Simulation summary

crystal, case, theory, remark, "Et − Ev (+2/+1), a-In₂O₃ [eV]", "Et − Ev (+1/0), a-In₂O₃ [eV]"
O vacancy with 2 La substituting for 2 neighboring Hf near the a-HfO₂/a-In₂O₃ interface, 5.4 angstroms inside the HfO₂ (amorphous) from interface 1, TASK, one site in one model; a metastable level in HSE06; the same calculation in HSE06 missed its lab check, 0.81, 0.15